Calculated properties

crystal & space group & theory & colour CIELAB (L*) & colour CIELAB (a*) & colour CIELAB (b*) & colour CIELAB (C*) \\
\hline
half-Heusler ZrRuSb & - & r2SCAN & 66 & -6 & -17 & 18 \\
In1 La1 Pd1 & #62 & r2SCAN & 78 & 1 & 4 & 4 \\
Br6 Ni1 Rb2 & #225 & r²SCAN+U+rVV10 & 43 & -16 & -11 & 20 \\
boron carbide (B$_{13}$C$_2$) & - & r2SCAN & 39 & 14 & -8 & 16 \\
Cu2 Eu1 Si2 & #139 & r2SCAN & 72 & 1 & 5 & 5 \\
Cu2 Ga2 La1 Sc2 & #166 & r2SCAN & 76 & 2 & 4 & 4 \\
Ba3 Ca12 Mg1 & #123 & r2SCAN & 85 & 1 & 10 & 10 \\
Ge1 La2 Pt3 Si4 & #115 & r2SCAN & 77 & 1 & 4 & 4 \\
Pr1 Sb1 Te1 & #129 & r²SCAN+rVV10 & 62 & 6 & -12 & 14 \\
Ag1 Au1 Mg4 & #12 & r2SCAN & 90 & 0.00 & -2 & 2 \\
La2CuZn7 & P-4m2 & r2SCAN & 82 & 1 & 1 & 1 \\
Ca1 Rh3 Si1 Zn1 & #187 & r2SCAN & 83 & -6 & 10 & 12 \\
In1 Sc2 Zr5 & #38 & r2SCAN & 79 & 1 & 0.00 & 1 \\
Al1 Au1 Ba1 Zn2 & #44 & r2SCAN & 84 & -1 & 5 & 5 \\
NiBO3 & R-3c & r²SCAN+U & 55 & -1 & 22 & 22 \\
Nb1 Re1 Si1 & #46 & r2SCAN & 80 & -2 & 2 & 3 \\
Bi1 Ga1 & #129 & r²SCAN+rVV10 & 88 & -2 & 1 & 3 \\
Al2 Pt5 Sr1 & #71 & r2SCAN & 80 & 0.00 & -3 & 3 \\
Al1 Ge3 Sr3 & #12 & r2SCAN & 72 & 0.00 & -1 & 1 \\
C2 Sn1 Zr3 & #194 & r2SCAN & 76 & 0.00 & 4 & 4 \\
Au5 Ba6 Sn1 & #71 & r2SCAN & 70 & 4 & 13 & 14 \\
Nb2 Pd1 S5 & #12 & r2SCAN & 64 & -1 & -3 & 3 \\
Ca1 O1 Si1 Sr2 & #123 & r2SCAN & 65 & 1 & -2 & 2 \\
Ag1 Mg3 Se4 & #221 & r2SCAN & 37 & 13 & -10 & 17 \\
Ca2Ni4PtGe3 & P-4m2 & r2SCAN & 79 & 3 & 4 & 5 \\
CaRhAl & Pbcm & r2SCAN & 78 & 0.00 & 5 & 5 \\
Co7 Ni2 & #162 & r2SCAN & 83 & 4 & 3 & 5 \\
Hf1 Ru2 Si1 & #123 & r2SCAN & 73 & 0.00 & 1 & 1 \\
Ag1 Cu1 In1 Zr1 & #216 & r2SCAN & 71 & 4 & -2 & 5 \\
Ba4 Nb14 O23 & #65 & r2SCAN & 66 & 0.00 & 9 & 9 \\
Ag5 Mg1 Sc4 & #123 & r2SCAN & 72 & 4 & 0.00 & 4 \\
Al1 Dy1 & #221 & r2SCAN & 84 & -3 & 4 & 5 \\